AgCrZrS4 (Imma) / r²SCAN shifted to the HSE06 gap / RI (long-wavelength limit): 2.97 / high-frequency relative permittivity: 8.80 / refractive index at a wavelength of 589 nm: 3.54 / Δn(λ → ∞): 0.038 / birefringence (λ = 589 nm): 0.148 / direct absorption onset at α = 1 μm⁻¹: 1.50 eV
BaAuSeF (Cmme) / r²SCAN shifted to the HSE06 gap / RI (long-wavelength limit): 2.38 / high-frequency relative permittivity: 5.67 / refractive index at a wavelength of 589 nm: 2.57 / Δn(λ → ∞): 0.192 / birefringence (λ = 589 nm): 0.277 / direct absorption onset at α = 1 μm⁻¹: 2.42 eV
Te2Se (Pnnm) / r²SCAN+rVV10 shifted to the HSE06 gap / RI (long-wavelength limit): 4.65 / high-frequency relative permittivity: 21.6 / refractive index at a wavelength of 589 nm: 3.82 / Δn(λ → ∞): 1.965 / birefringence (λ = 589 nm): 1.135 / direct absorption onset at α = 1 μm⁻¹: 1.07 eV
MgAu2F8 (P21/c) / r²SCAN shifted to the HSE06 gap / RI (long-wavelength limit): 1.65 / high-frequency relative permittivity: 2.73 / refractive index at a wavelength of 589 nm: 1.68 / Δn(λ → ∞): 0.242 / birefringence (λ = 589 nm): 0.263 / Abbe coefficient: 38